## W4V2CN5 (P3m1)
DFT (PBEsol) results
remark: without LO-TO splitting
top optical phonon: 772 cm⁻¹

## LiTlZrF6 (P312), +3% biaxial strain in the (0001) plane, other dimensions held
DFT (PBEsol) results
remark: without LO-TO splitting
top optical phonon: 557 cm⁻¹

## ordered In0.5Ga0.5S0.25Te0.75 (No. 156), -3% equibiaxial strain in (0001)
rVV10 results
remark: without LO-TO splitting
top optical phonon: 273 cm⁻¹

## Ta2TiNi (No. 99)
DFT (PBEsol) results
remark: without LO-TO splitting
top optical phonon: 248 cm⁻¹

## Mg2ScAl3O8 (No. 8)
HSE06 hybrid DFT results
remark: without LO-TO splitting
top optical phonon: 793 cm⁻¹

## ZrRu3B (No. 221)
HISS+SOC results
remark: without LO-TO splitting
top optical phonon: 663 cm⁻¹

## SrAuGaN (P4/nmm)
PET-MAD-S 1.6 (machine-learned potential) results
remark: without LO-TO splitting
top optical phonon: 751 cm⁻¹

## CaClI (No. 12), +3% strain applied along the [001] axis
r2SCAN+D3(BJ) results
remark: without LO-TO splitting
top optical phonon: 238 cm⁻¹

## Ba2Zn2AsSbF2 (No. 99), -0.5% strain applied along the [100] axis
GAM results
remark: without LO-TO splitting
top optical phonon: 240 cm⁻¹

## ordered In0.5Al0.5P0.75Sb0.25 (No. 160)
DFT (PBEsol) results
remark: without LO-TO splitting
top optical phonon: 428 cm⁻¹

## LaSnSbSe6 (No. 149)
DFT (PBEsol) results
remark: without LO-TO splitting
top optical phonon: 205 cm⁻¹

## MoPdNi2Ge2 (No. 99), -1% strain applied along the [001] axis
DFT (PBEsol) results
remark: without LO-TO splitting
top optical phonon: 291 cm⁻¹